DFT results

Compound; Space group; Case; Method; Result
CuBSe₂; C2/m; Bi replacing Se (BiSe) (4-fold site), 1 out of 16; AM05; density of states within about 0.4 eV of the Fermi level 0.293 states/eV per atom
WRuCu₂; P4/mmm; -; r²SCAN; "density of states within about 0.4 eV of the Fermi level 0.665 states/eV per atom; shear modulus (Hill average) 74.42 GPa; Young's modulus (Hill average) 202.4 GPa; elastic constant C11 329.2 GPa; elastic constant C12 259.8 GPa; elastic constant C13 191.1 GPa"
La2Pd4As3P; P-4m2; Au substituting for Pd (site 1 of 3), 1 in 16; BEEF-vdW; density of states within about 0.4 eV of the Fermi level 0.396 states/eV per atom
Sr₃Au₂Rh₂Ge₄; C2/m; Co replacing Rh (CoRh), 1 out of 6; GGA-PBEsol; "density of states within about 0.4 eV of the Fermi level 0.476 states/eV per atom; spin polarisation near the Fermi level 2.12 %; net spin moment of the cell 0.397 μB; largest spin moment on one atom 0.380 μB"
GeS; Amm2; neutral Ge vacancy (VGe) (4-fold site), 24-atom supercell; r²SCAN; density of states within about 0.4 eV of the Fermi level 0.258 states/eV per atom
Ag3SiTe4; Pmn21; neutral Ag vacancy (site 1 of 2), 32-atom cell; r²SCAN; density of states within about 0.4 eV of the Fermi level 0.562 states/eV per atom
SrLa3Rh8; R3m; neutral Sr-on-La antisite (next to 1 La, 12 Rh and 3 Sr), 36-atom cell; r2SCAN+SOC; density of states within about 0.4 eV of the Fermi level 0.778 states/eV per atom
ZrTi₂Ni₉; R-3m; -; HLE17; density of states within about 0.4 eV of the Fermi level 0.419 states/eV per atom
RhCu₃Al₆; P3m1; Sn replacing Al (SnAl) (site 1 of 6), 1 out of 18; GGA-PBEsol; density of states within about 0.4 eV of the Fermi level 0.220 states/eV per atom
Pd₄NiAlP; P4/mmm; neutral Ni self-interstitial (Niᵢ), 28-atom supercell; GGA-PBEsol; density of states within about 0.4 eV of the Fermi level 0.383 states/eV per atom
Y₂Pd₅Si₂; P4/mmm; neutral Y vacancy (VY) (12-fold site), 36-atom supercell; OFR2; density of states within about 0.4 eV of the Fermi level 0.454 states/eV per atom
Re3SnS4Te4; R3m; As substituting for Te (next to 2 Re and 1 Sn), 1 in 16; GGA-PBEsol; density of states within about 0.4 eV of the Fermi level 0.404 states/eV per atom
Ti₂CuAl; P3m1; -; r2SCAN+D3(BJ)-ATM; density of states within about 0.4 eV of the Fermi level 0.859 states/eV per atom
Ba₄Pd₄LiAg₃Zn₄; R3m; -; LDA; density of states within about 0.4 eV of the Fermi level 0.438 states/eV per atom
MgLa₂Cu₃Zn₄; P-4m2; -; GGA-PBEsol; density of states within about 0.4 eV of the Fermi level 0.699 states/eV per atom
CrCo₃; Pm-3m; -; r²SCAN; "density of states within about 0.4 eV of the Fermi level 1.133 states/eV per atom; spin polarisation near the Fermi level -12.63 %"
SrMgPd₂Ga; I-4m2; -; HSE; density of states within about 0.4 eV of the Fermi level 0.391 states/eV per atom
Ti3Si; Cmcm; Al substituting for Si, 1 in 8; GGA-PBEsol; density of states within about 0.4 eV of the Fermi level 1.000 states/eV per atom
Sc₃Te₂Se₂; P-1; -; optB88-vdW; density of states within about 0.4 eV of the Fermi level 0.388 states/eV per atom
W₃Mo₃RuIr; R3; Cu replacing Ir (CuIr), 1 out of 4; HSE12; density of states within about 0.4 eV of the Fermi level 0.666 states/eV per atom
tetragonal YSi₂; -; Sn replacing Y (SnY), 1 out of 10; HISS; density of states within about 0.4 eV of the Fermi level 0.353 states/eV per atom
YSi₃; I4/mmm; -; SOGGA; density of states within about 0.4 eV of the Fermi level 0.363 states/eV per atom
Sc₁₂TiAl₃; P4/mmm; Ta replacing Sc (TaSc) (site 1 of 5), 1 out of 24; HSE; density of states within about 0.4 eV of the Fermi level 0.984 states/eV per atom
4H(a)-TaSe₂; -; P replacing Se (PSe) (site 1 of 4), 1 out of 24; HSE06+D3(BJ); density of states within about 0.4 eV of the Fermi level 0.538 states/eV per atom
HfCoNi₄; F-43m; -; r²SCAN; "density of states within about 0.4 eV of the Fermi level 0.790 states/eV per atom; spin polarisation near the Fermi level -38.09 %; largest spin moment on one atom 1.811 μB"
CaPt₂; P6₃/mmc; -; r²SCAN; density of states within about 0.4 eV of the Fermi level 0.505 states/eV per atom
La₂Ir₄CuSi₃; P-4m2; neutral Ir vacancy (VIr) (site 2 of 3), 30-atom supercell; vdW-DF-cx; density of states within about 0.4 eV of the Fermi level 0.525 states/eV per atom
Li₂NiCu₉; P-3m1; -; HSE; "density of states within about 0.4 eV of the Fermi level 0.260 states/eV per atom; energy of mixing from LiCu3 and NiCu3 in the Pm-3m structure -13.55 meV/atom"
La₂YGaN; P4/mmm; neutral La vacancy (VLa), 30-atom supercell; AM05; density of states within about 0.4 eV of the Fermi level 0.616 states/eV per atom
Mg₂Sc₂Ag₃Zn; P-4m2; Cd replacing Mg (CdMg), 12.5% Cd-doped; r²SCAN; density of states within about 0.4 eV of the Fermi level 0.542 states/eV per atom
4Hb-TaS₂; -; -; r²SCAN; density of states within about 0.4 eV of the Fermi level 0.512 states/eV per atom
MoRh7; Fm-3m; neutral Rh vacancy (next to 2 Mo and 10 Rh), 32-atom cell; HSE; density of states within about 0.4 eV of the Fermi level 0.782 states/eV per atom